Computed values

Ni(CO)3 + Si2H6 → Ni(SiH3)2(CO)3 (gas phase, oxidative addition) by transition-state theory with Eckart tunneling on PW6B95-D3(BJ)//ωB97X-D3(BJ) (remark: the same calculation in ωB97M-V missed its lab check on rates; may be far slower at low pressure) -> common logarithm of the high-pressure limiting rate coefficient in cm³ molecule⁻¹ s⁻¹ at 100 °C -15.6, common logarithm of the high-pressure limiting rate coefficient in cm³ molecule⁻¹ s⁻¹ at 200 °C -15.2, common logarithm of the high-pressure limiting rate coefficient in cm³ molecule⁻¹ s⁻¹ at 300 °C -14.9, common logarithm of the high-pressure limiting rate coefficient in cm³ molecule⁻¹ s⁻¹ at 400 °C -14.7
bimolecular gas-phase exchange SiH(CH3)3 + AlH3 → SiH2(CH3)2 + AlH2(CH3) by transition-state theory with Eckart tunneling on PW6B95-D3(BJ)//ωB97X-D3(BJ) (remark: not checked against measurements) -> common logarithm of the high-pressure limiting rate coefficient in cm³ molecule⁻¹ s⁻¹ at 100 °C -23.7, common logarithm of the high-pressure limiting rate coefficient in cm³ molecule⁻¹ s⁻¹ at 200 °C -21.6, common logarithm of the high-pressure limiting rate coefficient in cm³ molecule⁻¹ s⁻¹ at 300 °C -20.2, common logarithm of the high-pressure limiting rate coefficient in cm³ molecule⁻¹ s⁻¹ at 400 °C -19.2
gas-phase insertion reaction of SiF2 with SiHCl3 giving SiHF2SiCl3 by transition-state theory with Eckart tunneling on r²SCAN-D4//ωB97X-D3(BJ) (remark: the same calculation in ωB97M-V missed its lab check on rates; may be far slower at low pressure) -> common logarithm of the high-pressure limiting rate coefficient in cm³ molecule⁻¹ s⁻¹ at 100 °C -27.2, common logarithm of the high-pressure limiting rate coefficient in cm³ molecule⁻¹ s⁻¹ at 200 °C -24.5, common logarithm of the high-pressure limiting rate coefficient in cm³ molecule⁻¹ s⁻¹ at 300 °C -22.7, common logarithm of the high-pressure limiting rate coefficient in cm³ molecule⁻¹ s⁻¹ at 400 °C -21.4
the gas-phase abstraction MoH2Cp2 + O → MoHCp2 + OH by transition-state theory with Eckart tunneling on ωB97M-V//ωB97X-D3(BJ) (remark: not checked against measurements; in ωB97M-V at 300 °C it's limited by collisions, so only an upper bound; overstated, as the saddle lies below the reactants; the pair may be trapped as a complex) -> common logarithm of the high-pressure limiting rate coefficient in cm³ molecule⁻¹ s⁻¹ at 100 °C -9.2, common logarithm of the high-pressure limiting rate coefficient in cm³ molecule⁻¹ s⁻¹ at 200 °C -9.2, common logarithm of the high-pressure limiting rate coefficient in cm³ molecule⁻¹ s⁻¹ at 300 °C -9.2, common logarithm of the high-pressure limiting rate coefficient in cm³ molecule⁻¹ s⁻¹ at 400 °C -9.1
gas-phase reaction SiCl(CH3)3 + SiH3OSiOSiH3 → Si(CH3)3(SiCl(OSiH3)2), second reactant: a molecular model of a twofold Si, which is a silylene; surface modeled: silica by transition-state theory with Eckart tunneling on ωB97M-V//ωB97X-D3(BJ) (remark: not checked against measurements) -> common logarithm of the high-pressure limiting rate coefficient in cm³ molecule⁻¹ s⁻¹ at 100 °C -25.0, common logarithm of the high-pressure limiting rate coefficient in cm³ molecule⁻¹ s⁻¹ at 200 °C -23.0, common logarithm of the high-pressure limiting rate coefficient in cm³ molecule⁻¹ s⁻¹ at 300 °C -21.7, common logarithm of the high-pressure limiting rate coefficient in cm³ molecule⁻¹ s⁻¹ at 400 °C -20.8
gas-phase oxidative addition IrCp(CO) + CH3OH → IrH(CH3O)Cp(CO) by transition-state theory with Eckart tunneling on CCSD(T)//ωB97X-D3(BJ) (remark: the same calculation in ωB97M-V missed its lab check on rates; needs a change of spin, so may be far slower; overstated, as the saddle lies below the reactants; may be far slower at low pressure; a path in another spin may be far faster; strong spin-orbit coupling is left out; its basis overbinds saddles with such heavy atoms, so the barrier is probably too low) -> log10 k (k in cm³ molecule⁻¹ s⁻¹, 100 °C, singlet path, high-pressure limit) -9.4, log10 k (k in cm³ molecule⁻¹ s⁻¹, 200 °C, singlet path, high-pressure limit) -9.8, log10 k (k in cm³ molecule⁻¹ s⁻¹, 300 °C, singlet path, high-pressure limit) -10.6, log10 k (k in cm³ molecule⁻¹ s⁻¹, 400 °C, singlet path, high-pressure limit) -11.2
the gas-phase insertion TiCl4 + SiCl2 → Ti(SiCl3)Cl3 by transition-state theory with Eckart tunneling on PBE0-D3(BJ)//ωB97X-D3(BJ) (remark: the same calculation in ωB97M-V missed its lab check on rates; a lower saddle may exist; overstated, as the saddle lies below the reactants; may be far slower at low pressure) -> common logarithm of the high-pressure limiting rate coefficient in cm³ molecule⁻¹ s⁻¹ at 100 °C -12.4, common logarithm of the high-pressure limiting rate coefficient in cm³ molecule⁻¹ s⁻¹ at 200 °C -12.8, common logarithm of the high-pressure limiting rate coefficient in cm³ molecule⁻¹ s⁻¹ at 300 °C -13.0, common logarithm of the high-pressure limiting rate coefficient in cm³ molecule⁻¹ s⁻¹ at 400 °C -13.1
gas-phase ligand exchange WH2Cp2 + Al(CH3)2Cl → WHCp2Cl + AlH(CH3)2 by transition-state theory with Eckart tunneling on PBE0-D3(BJ)//ωB97X-D3(BJ) (remark: not checked against measurements) -> common logarithm of the high-pressure limiting rate coefficient in cm³ molecule⁻¹ s⁻¹ at 100 °C -29.7, common logarithm of the high-pressure limiting rate coefficient in cm³ molecule⁻¹ s⁻¹ at 200 °C -26.8, common logarithm of the high-pressure limiting rate coefficient in cm³ molecule⁻¹ s⁻¹ at 300 °C -24.8, common logarithm of the high-pressure limiting rate coefficient in cm³ molecule⁻¹ s⁻¹ at 400 °C -23.4
the gas-phase addition MoOF4 + H2O → Mo(OH)2F4 by transition-state theory with Eckart tunneling on PW6B95-D3(BJ)//ωB97X-D3(BJ) (remark: not checked against measurements; may be far slower at low pressure) -> common logarithm of the high-pressure limiting rate coefficient in cm³ molecule⁻¹ s⁻¹ at 100 °C -27.7, common logarithm of the high-pressure limiting rate coefficient in cm³ molecule⁻¹ s⁻¹ at 200 °C -24.7, common logarithm of the high-pressure limiting rate coefficient in cm³ molecule⁻¹ s⁻¹ at 300 °C -22.7, common logarithm of the high-pressure limiting rate coefficient in cm³ molecule⁻¹ s⁻¹ at 400 °C -21.2
gas-phase conversion of Rh(CH2CHCH2)3 to Rh(CH2CHCH2)2I via protonolysis by HI with release of CH3CHCH2 by transition-state theory with Eckart tunneling on PBE0-D3(BJ)//ωB97X-D3(BJ) (remark: the same calculation in ωB97M-V missed its lab check on rates) -> common logarithm of the high-pressure limiting rate coefficient in cm³ molecule⁻¹ s⁻¹ at 100 °C -15.4, common logarithm of the high-pressure limiting rate coefficient in cm³ molecule⁻¹ s⁻¹ at 200 °C -15.1, common logarithm of the high-pressure limiting rate coefficient in cm³ molecule⁻¹ s⁻¹ at 300 °C -14.9, common logarithm of the high-pressure limiting rate coefficient in cm³ molecule⁻¹ s⁻¹ at 400 °C -14.7
the gas-phase protolysis Rh(C2H4)2Cp + CH3OH → Rh(C2H4)2(CH3O) + CpH by transition-state theory with Eckart tunneling on PW6B95-D3(BJ)//ωB97X-D3(BJ) (remark: the same calculation in ωB97M-V missed its lab check on rates) -> common logarithm of the high-pressure limiting rate coefficient in cm³ molecule⁻¹ s⁻¹ at 100 °C -33.7, common logarithm of the high-pressure limiting rate coefficient in cm³ molecule⁻¹ s⁻¹ at 200 °C -29.8, common logarithm of the high-pressure limiting rate coefficient in cm³ molecule⁻¹ s⁻¹ at 300 °C -27.2, common logarithm of the high-pressure limiting rate coefficient in cm³ molecule⁻¹ s⁻¹ at 400 °C -25.4
the gas-phase protolysis RhCl(CO)2 + CH3CH(CH3)OH → Rh(CH3CH(CH3)O)(CO)2 + HCl by transition-state theory with Eckart tunneling on r²SCAN-D4//ωB97X-D3(BJ) (remark: the same calculation in ωB97M-V missed its lab check on rates) -> common logarithm of the high-pressure limiting rate coefficient in cm³ molecule⁻¹ s⁻¹ at 100 °C -18.3, common logarithm of the high-pressure limiting rate coefficient in cm³ molecule⁻¹ s⁻¹ at 200 °C -17.8, common logarithm of the high-pressure limiting rate coefficient in cm³ molecule⁻¹ s⁻¹ at 300 °C -17.5, common logarithm of the high-pressure limiting rate coefficient in cm³ molecule⁻¹ s⁻¹ at 400 °C -17.3